Relaxed structures from a DFT study of Ru(CO)4 adsorbed on Ru(0001) precovered with 5.0 O per nm²

They can include metastable forms and reference structures, such as a clean host or a free molecule. Learned potentials proposed many of the starting structures, and made any amorphous part.

A slab (C4O12Ru101), relaxed in rev-vdW-DF2 with the first 50 atoms held:
117
Lattice="13.5531 0 0 -6.7765 11.7373 0 0 0 25" pbc="T T F"
Ru 0 1.565 6
Ru 2.711 1.565 6
Ru 5.421 1.565 6
Ru 8.132 1.565 6
Ru 10.842 1.565 6
Ru -1.355 3.912 6
Ru 1.355 3.912 6
Ru 4.066 3.912 6
Ru 6.777 3.912 6
Ru 9.487 3.912 6
Ru -2.711 6.26 6
Ru 0 6.26 6
Ru 2.711 6.26 6
Ru 5.421 6.26 6
Ru 8.132 6.26 6
Ru -4.066 8.607 6
Ru -1.355 8.607 6
Ru 1.355 8.607 6
Ru 4.066 8.607 6
Ru 6.776 8.607 6
Ru -5.421 10.955 6
Ru -2.711 10.955 6
Ru 0 10.955 6
Ru 2.711 10.955 6
Ru 5.421 10.955 6
Ru 1.355 0.782 8.138
Ru 4.066 0.782 8.138
Ru 6.777 0.782 8.138
Ru 9.487 0.782 8.138
Ru 12.198 0.782 8.138
Ru 0 3.13 8.138
Ru 2.711 3.13 8.138
Ru 5.421 3.13 8.138
Ru 8.132 3.13 8.138
Ru 10.843 3.13 8.138
Ru -1.355 5.477 8.138
Ru 1.355 5.477 8.138
Ru 4.066 5.477 8.138
Ru 6.777 5.477 8.138
Ru 9.487 5.477 8.138
Ru -2.711 7.825 8.138
Ru 0 7.825 8.138
Ru 2.711 7.825 8.138
Ru 5.421 7.825 8.138
Ru 8.132 7.825 8.138
Ru -4.066 10.172 8.138
Ru -1.355 10.172 8.138
Ru 1.355 10.172 8.138
Ru 4.066 10.172 8.138
Ru 6.777 10.172 8.138
Ru -1.36 3.903 10.249
Ru 4.071 3.91 10.236
Ru 4.058 8.623 10.25
Ru -5.421 10.943 10.249
Ru 0.008 1.571 10.294
Ru 2.707 1.574 10.289
Ru 5.447 1.574 10.305
Ru 8.12 1.57 10.261
Ru 10.85 1.588 10.308
Ru 1.361 3.901 10.297
Ru 6.781 3.896 10.297
Ru 9.488 3.899 10.263
Ru 5.418 6.242 10.258
Ru -2.717 6.264 10.304
Ru -0.006 6.264 10.281
Ru 2.737 6.26 10.273
Ru 8.134 6.267 10.264
Ru -4.058 8.606 10.275
Ru -1.347 8.611 10.255
Ru 1.349 8.601 10.279
Ru 6.81 8.646 10.276
Ru -2.701 10.934 10.305
Ru 2.721 10.947 10.303
Ru 5.431 10.945 10.26
Ru -0.012 10.961 10.268
Ru 4.097 0.761 12.323
Ru 1.352 5.515 12.337
Ru 6.78 5.488 12.313
Ru 5.417 7.788 12.312
Ru 9.521 0.786 12.381
Ru 12.159 0.799 12.38
Ru 1.396 0.874 12.403
Ru 0.083 3.072 12.402
Ru 2.649 3.07 12.4
Ru 5.456 3.116 12.389
Ru 8.071 3.141 12.444
Ru 10.884 3.107 12.435
Ru -1.327 5.495 12.369
Ru 9.466 5.579 12.393
Ru -2.777 7.78 12.395
Ru 0.011 7.765 12.371
Ru 8.154 7.768 12.413
Ru 2.712 7.877 12.391
Ru 1.426 10.127 12.394
Ru -4.037 10.177 12.38
Ru -1.402 10.186 12.448
Ru 3.985 10.153 12.428
Ru 6.752 0.811 12.465
Ru 4.104 5.521 12.486
Ru 6.781 10.155 12.516
O 4.043 3.81 13.598
O -1.235 3.94 13.605
O 9.473 4.026 13.583
O -1.386 8.508 13.597
O 0.063 10.897 13.61
O 5.291 11.033 13.646
O -5.287 11.069 13.63
O 8.202 1.537 13.654
C 6.756 8.457 13.784
C 2.807 6.414 14.002
O 1.803 5.799 14.43
Ru 4.351 7.444 14.657
O 6.489 8.345 14.979
C 3.484 8.728 15.739
C 4.585 6.26 16.132
O 2.887 9.492 16.36
O 4.691 5.496 16.982

A slab (C4O12Ru101), relaxed in rev-vdW-DF2 with the first 50 atoms held:
117
Lattice="13.5531 0 0 -6.7765 11.7373 0 0 0 25" pbc="T T F"
Ru 0 1.565 6
Ru 2.711 1.565 6
Ru 5.421 1.565 6
Ru 8.132 1.565 6
Ru 10.842 1.565 6
Ru -1.355 3.912 6
Ru 1.355 3.912 6
Ru 4.066 3.912 6
Ru 6.777 3.912 6
Ru 9.487 3.912 6
Ru -2.711 6.26 6
Ru 0 6.26 6
Ru 2.711 6.26 6
Ru 5.421 6.26 6
Ru 8.132 6.26 6
Ru -4.066 8.607 6
Ru -1.355 8.607 6
Ru 1.355 8.607 6
Ru 4.066 8.607 6
Ru 6.776 8.607 6
Ru -5.421 10.955 6
Ru -2.711 10.955 6
Ru 0 10.955 6
Ru 2.711 10.955 6
Ru 5.421 10.955 6
Ru 1.355 0.782 8.138
Ru 4.066 0.782 8.138
Ru 6.777 0.782 8.138
Ru 9.487 0.782 8.138
Ru 12.198 0.782 8.138
Ru 0 3.13 8.138
Ru 2.711 3.13 8.138
Ru 5.421 3.13 8.138
Ru 8.132 3.13 8.138
Ru 10.843 3.13 8.138
Ru -1.355 5.477 8.138
Ru 1.355 5.477 8.138
Ru 4.066 5.477 8.138
Ru 6.777 5.477 8.138
Ru 9.487 5.477 8.138
Ru -2.711 7.825 8.138
Ru 0 7.825 8.138
Ru 2.711 7.825 8.138
Ru 5.421 7.825 8.138
Ru 8.132 7.825 8.138
Ru -4.066 10.172 8.138
Ru -1.355 10.172 8.138
Ru 1.355 10.172 8.138
Ru 4.066 10.172 8.138
Ru 6.777 10.172 8.138
Ru 4.069 3.917 10.237
Ru -5.42 10.944 10.249
Ru 0.015 1.575 10.289
Ru 2.708 1.581 10.287
Ru 5.431 1.583 10.29
Ru 8.121 1.575 10.298
Ru 10.851 1.59 10.309
Ru -1.365 3.899 10.252
Ru 1.357 3.903 10.3
Ru 6.776 3.894 10.296
Ru 9.499 3.896 10.251
Ru 5.415 6.248 10.262
Ru -2.719 6.26 10.308
Ru -0.008 6.271 10.281
Ru 2.732 6.261 10.271
Ru 8.137 6.263 10.27
Ru -4.057 8.603 10.275
Ru -1.353 8.609 10.25
Ru 1.346 8.616 10.295
Ru 4.064 8.631 10.253
Ru 6.811 8.639 10.266
Ru -2.701 10.934 10.305
Ru -0.006 10.944 10.265
Ru 2.713 10.937 10.266
Ru 5.426 10.939 10.274
Ru 4.076 0.762 12.313
Ru 1.341 5.52 12.337
Ru 6.765 5.502 12.314
Ru 5.412 7.797 12.316
Ru 9.494 0.822 12.375
Ru 12.204 0.808 12.38
Ru 1.398 0.879 12.396
Ru 6.749 0.878 12.402
Ru 0.074 3.074 12.401
Ru 2.646 3.081 12.398
Ru 5.498 3.099 12.406
Ru 8.057 3.089 12.402
Ru 10.841 3.065 12.447
Ru -1.336 5.492 12.371
Ru 9.46 5.568 12.4
Ru -2.777 7.776 12.404
Ru 0.016 7.782 12.375
Ru 2.7 7.835 12.388
Ru 8.161 7.763 12.414
Ru -4.029 10.17 12.377
Ru -1.416 10.181 12.434
Ru 1.379 10.172 12.439
Ru 4.095 5.541 12.47
Ru 4.052 10.149 12.487
Ru 6.779 10.152 12.509
O 4.059 3.826 13.567
O -1.27 3.933 13.591
O 9.397 3.971 13.573
O -1.373 8.503 13.606
O -0.046 11.042 13.601
O -5.285 11.053 13.613
O 2.693 11.05 13.665
O 5.403 11.07 13.676
C 6.767 8.436 13.786
C 2.771 6.452 14.029
O 1.783 5.807 14.442
Ru 4.362 7.405 14.662
O 6.501 8.337 14.98
C 3.538 8.631 15.853
C 4.682 6.138 16.043
O 2.967 9.36 16.535
O 4.834 5.318 16.834

A slab (C4O12Ru101), relaxed in rev-vdW-DF2 with the first 50 atoms held:
117
Lattice="13.5531 0 0 -6.7765 11.7373 0 0 0 25" pbc="T T F"
Ru 0 1.565 6
Ru 2.711 1.565 6
Ru 5.421 1.565 6
Ru 8.132 1.565 6
Ru 10.842 1.565 6
Ru -1.355 3.912 6
Ru 1.355 3.912 6
Ru 4.066 3.912 6
Ru 6.777 3.912 6
Ru 9.487 3.912 6
Ru -2.711 6.26 6
Ru 0 6.26 6
Ru 2.711 6.26 6
Ru 5.421 6.26 6
Ru 8.132 6.26 6
Ru -4.066 8.607 6
Ru -1.355 8.607 6
Ru 1.355 8.607 6
Ru 4.066 8.607 6
Ru 6.776 8.607 6
Ru -5.421 10.955 6
Ru -2.711 10.955 6
Ru 0 10.955 6
Ru 2.711 10.955 6
Ru 5.421 10.955 6
Ru 1.355 0.782 8.138
Ru 4.066 0.782 8.138
Ru 6.777 0.782 8.138
Ru 9.487 0.782 8.138
Ru 12.198 0.782 8.138
Ru 0 3.13 8.138
Ru 2.711 3.13 8.138
Ru 5.421 3.13 8.138
Ru 8.132 3.13 8.138
Ru 10.843 3.13 8.138
Ru -1.355 5.477 8.138
Ru 1.355 5.477 8.138
Ru 4.066 5.477 8.138
Ru 6.777 5.477 8.138
Ru 9.487 5.477 8.138
Ru -2.711 7.825 8.138
Ru 0 7.825 8.138
Ru 2.711 7.825 8.138
Ru 5.421 7.825 8.138
Ru 8.132 7.825 8.138
Ru -4.066 10.172 8.138
Ru -1.355 10.172 8.138
Ru 1.355 10.172 8.138
Ru 4.066 10.172 8.138
Ru 6.777 10.172 8.138
Ru -1.351 8.612 10.249
Ru 4.067 8.623 10.24
Ru -5.421 10.948 10.242
Ru 0.02 1.572 10.284
Ru 2.699 1.572 10.287
Ru 5.428 1.585 10.287
Ru 8.134 1.579 10.31
Ru 10.842 1.585 10.291
Ru -1.364 3.903 10.257
Ru 1.357 3.904 10.296
Ru 4.077 3.907 10.253
Ru 6.774 3.896 10.268
Ru 9.498 3.89 10.26
Ru 5.421 6.243 10.278
Ru -2.71 6.268 10.306
Ru -0.006 6.27 10.279
Ru 2.729 6.259 10.266
Ru 8.127 6.259 10.278
Ru -4.061 8.61 10.291
Ru 1.345 8.625 10.298
Ru 6.804 8.634 10.253
Ru -2.703 10.937 10.309
Ru 0.001 10.946 10.263
Ru 2.713 10.943 10.258
Ru 5.428 10.931 10.298
Ru 4.09 0.785 12.315
Ru 12.201 0.784 12.315
Ru 1.338 5.524 12.335
Ru 5.409 7.815 12.321
Ru 6.753 0.826 12.384
Ru 9.525 0.838 12.38
Ru 1.368 0.872 12.396
Ru 0.087 3.075 12.392
Ru 2.641 3.077 12.396
Ru 10.825 3.075 12.448
Ru -1.329 5.497 12.364
Ru 6.767 5.517 12.385
Ru 9.496 5.579 12.404
Ru 8.156 7.748 12.416
Ru -2.784 7.785 12.41
Ru 0.019 7.787 12.373
Ru 2.693 7.834 12.38
Ru 4.12 10.144 12.405
Ru -4.02 10.164 12.389
Ru -1.395 10.207 12.442
Ru 1.387 10.175 12.444
Ru 5.449 3.077 12.452
Ru 8.134 3.091 12.468
Ru 4.06 5.542 12.472
Ru 6.73 10.155 12.482
O 3.981 3.847 13.597
O -1.263 3.917 13.57
O 9.502 4.018 13.622
O -1.375 8.521 13.596
O -5.357 11.025 13.579
O -0.013 11.039 13.639
O 2.822 11.031 13.619
O 6.776 3.983 13.651
C 6.747 8.472 13.774
C 2.776 6.459 14.03
O 1.778 5.824 14.438
Ru 4.356 7.422 14.66
O 6.503 8.379 14.974
C 3.511 8.641 15.839
C 4.703 6.162 16.046
O 2.919 9.367 16.507
O 4.876 5.347 16.835

A slab (C4O12Ru101), relaxed in rev-vdW-DF2 with the first 50 atoms held:
117
Lattice="13.5531 0 0 -6.7765 11.7373 0 0 0 25" pbc="T T F"
Ru 0 1.565 6
Ru 2.711 1.565 6
Ru 5.421 1.565 6
Ru 8.132 1.565 6
Ru 10.842 1.565 6
Ru -1.355 3.912 6
Ru 1.355 3.912 6
Ru 4.066 3.912 6
Ru 6.777 3.912 6
Ru 9.487 3.912 6
Ru -2.711 6.26 6
Ru 0 6.26 6
Ru 2.711 6.26 6
Ru 5.421 6.26 6
Ru 8.132 6.26 6
Ru -4.066 8.607 6
Ru -1.355 8.607 6
Ru 1.355 8.607 6
Ru 4.066 8.607 6
Ru 6.776 8.607 6
Ru -5.421 10.955 6
Ru -2.711 10.955 6
Ru 0 10.955 6
Ru 2.711 10.955 6
Ru 5.421 10.955 6
Ru 1.355 0.782 8.138
Ru 4.066 0.782 8.138
Ru 6.777 0.782 8.138
Ru 9.487 0.782 8.138
Ru 12.198 0.782 8.138
Ru 0 3.13 8.138
Ru 2.711 3.13 8.138
Ru 5.421 3.13 8.138
Ru 8.132 3.13 8.138
Ru 10.843 3.13 8.138
Ru -1.355 5.477 8.138
Ru 1.355 5.477 8.138
Ru 4.066 5.477 8.138
Ru 6.777 5.477 8.138
Ru 9.487 5.477 8.138
Ru -2.711 7.825 8.138
Ru 0 7.825 8.138
Ru 2.711 7.825 8.138
Ru 5.421 7.825 8.138
Ru 8.132 7.825 8.138
Ru -4.066 10.172 8.138
Ru -1.355 10.172 8.138
Ru 1.355 10.172 8.138
Ru 4.066 10.172 8.138
Ru 6.777 10.172 8.138
Ru -1.36 3.902 10.249
Ru 4.071 3.91 10.236
Ru 4.058 8.623 10.25
Ru -5.421 10.943 10.249
Ru 0.008 1.571 10.294
Ru 2.707 1.574 10.289
Ru 5.447 1.574 10.305
Ru 8.12 1.57 10.261
Ru 10.85 1.588 10.308
Ru 1.361 3.901 10.297
Ru 6.781 3.896 10.297
Ru 9.488 3.899 10.263
Ru 5.417 6.242 10.258
Ru -2.717 6.264 10.304
Ru -0.006 6.264 10.281
Ru 2.737 6.26 10.273
Ru 8.134 6.267 10.264
Ru -4.058 8.606 10.275
Ru -1.347 8.611 10.255
Ru 1.35 8.6 10.279
Ru 6.81 8.646 10.276
Ru -2.701 10.934 10.305
Ru 2.721 10.947 10.303
Ru 5.431 10.945 10.26
Ru -0.012 10.96 10.268
Ru 4.097 0.761 12.323
Ru 1.352 5.515 12.337
Ru 6.779 5.488 12.313
Ru 5.417 7.787 12.312
Ru 9.521 0.786 12.38
Ru 12.159 0.799 12.38
Ru 1.396 0.874 12.403
Ru 0.083 3.072 12.402
Ru 2.649 3.07 12.4
Ru 5.457 3.116 12.389
Ru 8.071 3.141 12.444
Ru 10.884 3.107 12.435
Ru -1.327 5.495 12.369
Ru 9.466 5.579 12.393
Ru -2.777 7.779 12.395
Ru 0.011 7.765 12.371
Ru 8.155 7.768 12.413
Ru 2.712 7.877 12.392
Ru 1.426 10.127 12.394
Ru -4.037 10.177 12.38
Ru -1.402 10.186 12.448
Ru 3.984 10.153 12.428
Ru 6.752 0.811 12.465
Ru 4.104 5.52 12.484
Ru 6.781 10.155 12.515
O 4.043 3.81 13.597
O -1.235 3.94 13.604
O 9.473 4.026 13.583
O -1.386 8.508 13.597
O 0.063 10.897 13.61
O 5.291 11.033 13.646
O -5.287 11.069 13.63
O 8.202 1.537 13.654
C 6.757 8.457 13.784
C 2.805 6.415 14.004
O 1.801 5.799 14.43
Ru 4.356 7.432 14.658
O 6.49 8.345 14.978
C 3.492 8.7 15.763
C 4.609 6.234 16.116
O 2.895 9.452 16.398
O 4.726 5.46 16.958
